rutile zinc fluoride | PBEsol+D3 | computed E_gap 3.86 eV [observed: band gap = 7.0 eV]
(110) chalcopyrite copper gallium diselenide surface, 5.9 Å thick | PBE | computed E_gap 0.60 eV [observed: bulk CuGaSe2 (chalcopyrite, I-42d): band gap = 1.7 eV (298 K)]
SnSi2O6 (C2) | PBE+D3(BJ) | computed E_gap 3.36 eV
BiSbTe₃ (R3m), two-dimensional structure, 3-layer slab | HSEsol | computed E_gap 0.66 eV